We ran r²SCAN on ordered AlP0.6As0.4 (C2) and found that its E_f is -0.70 eV per atom.